HSE gives ilmenite-type MgGeO3 in R-3 (remark: or more) a smallest HSE06-calculated vertical energy difference between the electron band and the next band near the CB edge of 3 eV.